An inhibitor layer of octylphosphonic acid (bound by OctPO3H2 → PC8H18O3* + ½ H2) on bare tungsten(110) (1.48 nm² periodic slab model) was studied in optB88-vdW//r2SCAN+rVV10 (remark: r2SCAN+rVV10 missed its lab check on layers' densities and losses), where its reaction energy per additional molecule on increasing the coverage from 4 to 4.7 nm⁻² equals -2.99 eV.